First-principles data

TiTaO4 (space group R-3m) was studied in DFT (PBEsol), where its density of states within about 0.2 eV of the Fermi level equals 0.685 states/eV per atom, its spin polarisation near the Fermi level equals 90.42 % and its largest spin moment on one atom equals 0.748 μB.
Within PW91, MnPtPdNi (space group Pmmm) (+3.6% shear strain between [001] and [100]) is found to have a density of states within about 0.2 eV of the Fermi level of 0.883 states/eV per atom, a mean Fermi velocity of 3.435 10⁵ m/s, a spin polarisation near the Fermi level of -20.60 %, a largest spin moment on one atom of 3.855 μB, an energy relative to the unstrained cell of 6.213 meV/atom and a shear stress of 3.882 GPa.
Ti2CrN3 (space group P-3m1) (+2.25% shear strain between [1-100] and [0001]) was studied in SCAN, where its density of states within about 0.2 eV of the Fermi level equals 0.360 states/eV per atom, its spin polarisation near the Fermi level equals -0.94 % and its largest spin moment on one atom equals 2.622 μB.
Within PW91, L10 PdZn (+2% uniaxial strain along [100]) is found to have a density of states within about 0.2 eV of the Fermi level of 0.218 states/eV per atom, a mean Fermi velocity of 10.91 10⁵ m/s, an energy relative to the unstrained cell of 1.723 meV/atom and a uniaxial stress, positive in tension of 2.274 GPa.
AgAl (space group R-3m) (-2% uniaxial strain along [1-100]) was studied in PW91, where its density of states within about 0.2 eV of the Fermi level equals 0.338 states/eV per atom.
Au5Pd (space group R32) was studied in DFT (PBE), where its density of states within about 0.2 eV of the Fermi level equals 0.314 states/eV per atom.
Within DFT (PBE), Ge2SiC (space group Pmm2) (+1% uniaxial strain along [010]) is found to have a density of states within about 0.2 eV of the Fermi level of 0.224 states/eV per atom, a mean Fermi velocity of 9.041 10⁵ m/s, an energy relative to the unstrained cell of 0.750 meV/atom and a uniaxial stress, positive in tension of 1.489 GPa.
Within DFT (PBEsol), K2ZrMoO6 (space group P4/mmm) is found to have a density of states within about 0.2 eV of the Fermi level of 0.110 states/eV per atom.
TiFeO3 (space group Cmcm) was studied in DFT (PBEsol), where its density of states within about 0.2 eV of the Fermi level equals 0.415 states/eV per atom, its spin polarisation near the Fermi level equals -99.32 %, its largest spin moment on one atom equals 3.445 μB and its energy relative to the R-3 structure equals 131.9 meV/atom. Measurements on TiFeO3 (R-3) find an ordered moment of 4 μB (for Fe, approximate, neutron diffraction).
Within DFT (PBEsol), ScSbGe2Te2 (space group P4mm) (+1% biaxial strain in the (001) plane, other dimensions held) (remark: doubtful) is found to have a density of states within about 0.2 eV of the Fermi level of 0.506 states/eV per atom.
Ge5Si2C3 (space group R3m) was studied in DFT (PBE), where its density of states within about 0.2 eV of the Fermi level equals 0.184 states/eV per atom.
LaTe (space group P63mc) was studied in AM05, where its density of states within about 0.2 eV of the Fermi level equals 2.026 states/eV per atom and its mean Fermi velocity equals 1.560 10⁵ m/s.